Simulation summary

Formula	Space group	System	Method	e²qQ/h for ²⁵Mg [MHz]	Voronoi atomic spin population ρ [electrons]
MgO	No. 225	N_O–v_O, charge 0, spin 1/2, about C2v symmetry, nucleus: Mg with 5 O at 2.02 to 2.09 Å, with the most spin, mean of 2 alike	DD-PBE0 on HSE06 geometries	5.67	0.141